DFT results

With r2SCAN+rVV10 with HSE06 band edges, we obtain for cubic PbS (100) covered by cubic CdS (100) a VBO (CdS relative to PbS) of -1.46 eV and a CBO (CdS relative to PbS) of 0.203 eV.
With r2SCAN+rVV10 with HSE06 band edges, we obtain for Pnma SnSe(100) on R-3c Al2O3(0001) a VBO (SnSe relative to Al2O3) of 3.56 eV and a CBO (SnSe relative to Al2O3) of -3.65 eV.
Calculations on cubic GaP (100) covered by cubic LaAlO3 (100), fit 2 with r2SCAN+rVV10 with HSE06 band edges yield a VBO (LaAlO3 relative to GaP) of -2.72 eV and a CBO (LaAlO3 relative to GaP) of -0.0654 eV.
With r2SCAN+rVV10 with HSE06 band edges, we obtain for pyrochlore La2Zr2O7 (110) covered by orthorhombic PtO2 (010) a VBO (PtO2 relative to La2Zr2O7) of 0.258 eV and a CBO (PtO2 relative to La2Zr2O7) of -3.18 eV.
Calculations on orthorhombic Ag2SO4 (001) covered by tetragonal BaCu2O2 (100), fit 2 with r2SCAN+rVV10 with HSE06 band edges yield a VBO (BaCu2O2 relative to Ag2SO4) of 0.770 eV and a CBO (BaCu2O2 relative to Ag2SO4) of 0.192 eV.
Calculations on cubic GeTe (100) covered by trigonal BaMg2Sb2 (0001), fit 3 with r2SCAN+rVV10 with HSE06 band edges yield a VBO (BaMg2Sb2 relative to GeTe) of -0.564 eV and a CBO (BaMg2Sb2 relative to GeTe) of 0.321 eV.
With r2SCAN+rVV10 with HSE06 band edges, we obtain for cubic ZrO2 (111) covered by trigonal SnS2 (0001), fit 2 a VBO (SnS2 relative to ZrO2) of 0.636 eV and a CBO (SnS2 relative to ZrO2) of -2.08 eV.
Calculations on rhombohedral Al2O3 (01-12) covered by orthorhombic Ca2Ge (001) with r2SCAN+rVV10 with HSE06 band edges yield a VBO (Ca2Ge relative to Al2O3) of 5.21 eV and a CBO (Ca2Ge relative to Al2O3) of -2.29 eV.
With r2SCAN+rVV10 with HSE06 band edges, we obtain for kesterite Cu2ZnGeTe4 (001) covered by orthorhombic Zn2SnO4 (001) [spinel (100)] a VBO (Zn2SnO4 relative to Cu2ZnGeTe4) of -2.46 eV and a CBO (Zn2SnO4 relative to Cu2ZnGeTe4) of -0.0337 eV.
Calculations on trigonal BaMg2Sb2 (0001) covered by trigonal BaMg2P2 (10-11) with r2SCAN+rVV10 with HSE06 band edges yield a VBO (BaMg2P2 relative to BaMg2Sb2) of -0.385 eV and a CBO (BaMg2P2 relative to BaMg2Sb2) of 0.205 eV.
With r2SCAN+rVV10 with HSE06 band edges, we obtain for zinc-blende AlSb (110) covered by orthorhombic BaCu2Se2 (001) a VBO (BaCu2Se2 relative to AlSb) of -0.0863 eV and a CBO (BaCu2Se2 relative to AlSb) of 0.0493 eV.
With r2SCAN+rVV10 with HSE06 band edges, we obtain for cubic PtP2 (100) covered by cubic BaTe (100) a VBO (BaTe relative to PtP2) of -0.507 eV and a CBO (BaTe relative to PtP2) of -0.220 eV.